With HSE06 hybrid DFT, we obtain for S on Te's site in Mg3CdTe4 (space group P-43m) (an ordered alloy, with the pure elements as reservoirs) (remark: not checked against measurements) an E_form (E_F at midgap) of -0.68 eV, a thermodynamically stable charge state at E_F = E_VBM + E_g/2 of 0.00 e and a ΔE_f(q = 0) with the Fermi energy at the VBM of -0.68 eV.
Calculations on Au replacing Al in Ga3AlP4 (space group P-43m, no. 215) (an ordered alloy, with the pure elements as reservoirs) with rev-vdW-DF2 with HSE06 band edges (remark: not checked against measurements) yield an E_form (E_F at midgap) of 2.61 eV and a thermodynamically stable charge state at E_F = E_VBM + E_g/2 of -1 e.